r2SCANh run on half-Heusler HfPdSn finished: calculated smallest valence-to-conduction band gap at the same k-point = 1.999 eV
r2SCAN+SOC run on CoPtSi in F-43m finished: density of states within about 0.2 eV of the Fermi energy = 0.448 states/eV per atom